Within ωB97M-V//r²SCAN+rVV10, the etch step (*Si)2(*SiH)SiH + F2(g) → (*Si)2SiHF + *SiHF (F2 breaking the Si-Si dimer bond) on Si(100)-(2×1) slab fully H-capped at the dimers, one H per dimer atom (simulation cell with a 1.18 nm² cross-section parallel to the surface) (remark: not checked against measurements) is found to have a reaction energy from the separated reactants to the product of -7.97 eV and a reaction energy relative to the separated reactants, at the most favorable site found of -8.06 eV.